Simulation summary

When an extra La atom in amorphous GeO2 (charge +1, mean over cells' lowest sites) is calculated with DFT (r2SCAN) (remark: this method missed its lab check; a learned potential made the glass), the distance between La and the closest atom is 2.12 Å.
When interstitial La in low-density vitreous SiO₂ (charge +1 e, most stable site in each amorphous cell, cell-averaged) is calculated with DFT (r2SCAN) (remark: this method missed its lab check; the glass is a bond-switching model), the distance between La and the closest atom is 2.11 Å.